| formula | symmetry | theory | bare intraband plasma frequency ħω_p [eV] | lowest of the three principal unscreened plasma energies [eV] | lowest plasmon frequency [eV] | solar absorptance αs (opaque) [%] | daylight transmission at 10 nm thickness [%] | hyperbolic bandwidth [eV] |
|---|---|---|---|---|---|---|---|---|
| Nb3NiRu2 | Cmmm | r2SCAN meta-GGA | 2.82 | 2.13 | 14.12 | 39 | 15 | 0.00 |